Calculations on the monoclinic Hf3Se4 (110) surface in C2/m (13.7-Å-thick slab) with HISS (remark: doubtful: it includes the strain energy of another functional's geometry) yield a surface energy γ of 0.78 J/m2.
Calculations on the trigonal TlCdCrCl6 (11-20) surface in P312 (9.7-Å-thick slab) with DFT (PBEsol) yield a surface energy γ of 0.25 J/m2.
With hybrid DFT (HSE06), we obtain for the hexagonal BaCeN2 (11-20) surface in P6_3/mmc (5.5-Å-thick slab) a surface energy γ of 0.85 J/m2.
Calculations on the (100) surface of Pb3S2Se in Immm (6.3 Å film) with DFT (PBEsol) yield a surface energy γ of 0.63 J/m2.
With r2SCAN+rVV10, we obtain for the monoclinic CuNiO2 (100) surface in C2/m (7.2-Å-thick slab) (remark: doubtful) a surface energy γ of 1.02 J/m2.
With DFT (PBEsol), we obtain for the monoclinic Pt4CuGa (100) surface in C2/m (5.5-Å-thick slab) a surface energy γ of 1.98 J/m2.
With AM05, we obtain for the orthorhombic Ti2NbIn (001) surface in Cmcm (9.4-Å-thick slab) (remark: doubtful: it includes the strain energy of another functional's geometry) a surface energy γ of 2.03 J/m2.
Calculations on the (11-20) surface of ZnInAsSe in R3m (16.7 Å film) with PET-MAD-S 1.6+D3(BJ) (machine-learned potential) yield a surface energy γ of 0.60 J/m2.
With DFT (PBEsol), we obtain for the (100) surface of Nb5Co in Cmmm (9.1 Å film) a surface energy γ of 2.40 J/m2.
Calculations on the (100) surface of V4WRu in Cmmm (8.4 Å film) with MACE-MPA-0 (machine-learned potential) yield a surface energy γ of 2.57 J/m2.
Calculations on the orthorhombic Pd6CuAl2 (001) surface in Fmmm (6.1-Å-thick slab) with r2SCAN+D3(BJ) yield a surface energy γ of 2.11 J/m2.
With DFT (r2SCAN), we obtain for the (110) surface of AgCu7 in P4/mmm (5.5 Å film) a surface energy γ of 1.52 J/m2.
With MS0, we obtain for the tetragonal Ag2ZnSiO4 (100) surface in I-4 (9.9-Å-thick slab) (remark: doubtful: it includes the strain energy of another functional's geometry) a surface energy γ of 0.76 J/m2.
Calculations on the monoclinic Sc4FeGa (110) surface in C2/c (12.5-Å-thick slab) with DFT (LDA) (remark: doubtful: it includes the strain energy of another functional's geometry) yield a surface energy γ of 1.18 J/m2.
With MACE-MPA-0 (machine-learned potential), we obtain for the cubic Cr2Pt6B (111) surface in Fm-3m (4.6-Å-thick slab) a surface energy γ of 1.39 J/m2.
Calculations on the tetragonal RbK2H2F (100) surface in I4/mmm (7.9-Å-thick slab) with hybrid DFT (HSE06) yield a surface energy γ of 0.31 J/m2.